DFT results

optB88-vdW predicts that Sc3Ru2PdIn3 (P-62m) (remark: doubtful: it includes the strain energy of another functional's geometry) has a formation energy per atom of -0.5 eV/atom.
hybrid DFT (HSE06) gives ScCu5 (P6/mmm) a formation energy per atom of -0.1 eV/atom.
DFT (r2SCAN) predicts that PtCo2Ru2Al5 (C2/m) has a formation energy per atom of -0.5 eV/atom.
DFT-PBEsol predicts that Ti4MnSe8 (F-43m) has a formation energy per atom of -1.0 eV/atom.
r²SCAN+rVV10 gives MgLa2Co2 (Immm) a formation energy per atom of 0.1 eV/atom.
PET-OMat-S (machine-learned potential) predicts that TiNb5Co8Ag2 (P2/m) has a formation energy per atom of 0.0 eV/atom.
PET-OMat-S (machine-learned potential) gives SrI2 (Pbca) a formation energy per atom of -1.8 eV/atom. Experiment gives SrI2 (Pbca) a formation enthalpy of -135.5 kcal/mol (298 K).
r²SCAN+SOC predicts that Ta2MoPd (P4/mmm) has a formation energy per atom of -0.2 eV/atom.